With GGA-PBEsol, we obtain for Na2LiN9 (C2/m) an ε(0) of 7.5.
With HISS, we obtain for In₃Al₂GaN₆ (C2/m, no. 12) a volume of 10.3 Å3/atom.
With GGA-PBEsol, we obtain for Ag₂BiGaTe₄ (I4̄, no. 82) a lowest zone-center optical phonon frequency (negative if imaginary) of 23.05 cm^-1.
With r²SCAN, we obtain for cubic BaF₂ (Fm3̄m, no. 225) ((110)-plane biaxial strain: +0.8%) a density ρ of 4.876 g/cm³, a mean nearest-neighbour distance of 2.679 angstrom, a minimum first-shell distance around Ba of 2.679 angstrom, a maximum distance from Ba to its first-shell neighbors of 2.695 angstrom and an ε_⊥ (normal to the (110) plane) of -0.734 %. Experimentally, unstrained BaF2 (Fm-3m) has a density of 4.89 g/cm³ (printed as specific gravity).
With TM, we obtain for IrB (Pnma, no. 62) a density of states within about 0.2 eV of the Fermi energy of 0.115 states/eV per atom.
With GGA-PBEsol, we obtain for CaOsPtSi₂ (I4̄m2, no. 119) (remark: without LO-TO splitting) a highest phonon wavenumber at q = 0 (without LO–TO splitting) of 454 cm^-1.
With HSEsol, we obtain for FrCs₃I₄ (Cmmm, no. 65) an electron effective mass m* of 0.33 m₀.
Calculations on Ga₂In₂AlN₅ (R3̄m, no. 166) with DD-PBE0 yield a theoretical E_gap of 2.11 eV.
With GGA-PBEsol, we obtain for Be₆TeO₅ (P31m, no. 157) a one-third of the trace of the high-frequency dielectric tensor of 4.590, a static refractive index n(0) averaged over directions of 2.143 and a refractive index difference n_e − n_o of 0.009.
Calculations on TeOF₂ (P1, no. 1) with HSE06+D3(BJ) yield a theoretical direct band gap of 5.118 eV.
Calculations on HfW2TiO8 (Cmmm) (on the lattice of HfZr2TiO8) with HSE yield a theoretical E_gap of 0.00 eV.
With DD-r2SCANH, we obtain for Sc₂CS (I4̄2d, no. 122) a theoretical direct band gap of 2.026 eV.
Calculations on CsKPdICl₃ (Pm, no. 6) with GGA-PBEsol yield a G_VRH of 6.15 GPa, a VRH-averaged elastic modulus E of 15.65 GPa, a highest Γ-point phonon frequency of the simulation cell of 327.8 cm^-1, a formation energy referenced to the Pmmm phases of CsKPdCl₄ and CsKPdI₄ of 2.711 meV/atom, an isotropic Poisson ratio (VRH) of 0.273 and a speed of sound (longitudinal, polycrystalline) of 2.367 km/s.
Calculations on Sr2Mo4Si3GeC2 (I4mm) with MACE-MPA-0 (machine-learned potential) yield a volume of 16.9 Å3/atom.
Calculations on CdLaLuSiO₆ (R3, no. 146) with BEEF-vdW yield a lowest zone-center optical phonon frequency (negative if imaginary) of 93.97 cm^-1.
With PET-OMat-S+D3(BJ) (machine-learned potential), we obtain for BeCdSn2As4 (I-4) a volume of 24.9 Å3/atom.
Calculations on Sr₂SSe (P4/mmm, no. 123) with r²SCAN yield a volume of 29.3 Å3/atom.
With GGA-PBEsol, we obtain for SrLa₂Hg₃ (P4/mmm, no. 123) a density of states within about 0.2 eV of the Fermi energy of 0.999 states/eV per atom, a G_VRH of 19.65 GPa, a VRH-averaged elastic modulus E of 51.71 GPa, an elastic constant C11 of 61.51 GPa, an elastic constant C12 of 38.33 GPa and an elastic constant C13 of 38.12 GPa.
Calculations on BNbO₄ (F4̄3m, no. 216) ((001)-plane biaxial strain: +2%) with HSE yield a theoretical E_gap of 5.87 eV.
With r²SCAN, we obtain for YScAg₄ (C2/m, no. 12) ((010)-plane biaxial strain: +0.5%) a maximum distance from Y to its first-shell neighbors of 3.049 angstrom and an ε_⊥ (normal to the (010) plane) of -0.629 %.
With WC, we obtain for PdCu₂Al₃ (P4/mmm, no. 123) a volume of 13.5 Å3/atom.
Calculations on BaZnOSe (P63mc) with PBEsol+U yield a directional harmonic mean hole mass ⟨1/m_h*⟩⁻¹ of 0.425 m₀.
With DFT-LDA, we obtain for VCo₃Se₄ (P4̄3m, no. 215) (remark: without LO-TO splitting) a highest phonon wavenumber at q = 0 (without LO–TO splitting) of 367 cm^-1.
With rSCAN, we obtain for zinc blende CoN (-4.5% strain along [110], no Poisson relaxation) a density of states within about 0.2 eV of the Fermi energy of 0.653 states/eV per atom and an average Fermi velocity of 5.330 10⁵ m/s.